DFT results

DD-r2SCAN predicts that Sb incorporated on the Si sublattice in β-Si<sub>3</sub>N<sub>4</sub> (#176) (total spin moment of 0 μB in the -1 charge state and 1 μB in the -2 charge state) (remark: it has rearranged away from the named sites; such values missed their lab check) has a relaxation energy in charge state -1, from the equilibrium geometry of charge state -2 of 1.12 eV, a Huang–Rhys factor in charge state -1, starting from the geometry of charge state -2 of 25, an effective phonon energy ħΩ in charge state -1, along the -1/-2 configuration coordinate of 39 meV, a relaxation energy in charge state -2, from the equilibrium geometry of charge state -1 of 1.05 eV, a Huang–Rhys factor in charge state -2, starting from the geometry of charge state -1 of 27 and an effective phonon energy ħΩ in charge state -2, along the -1/-2 configuration coordinate of 33 meV.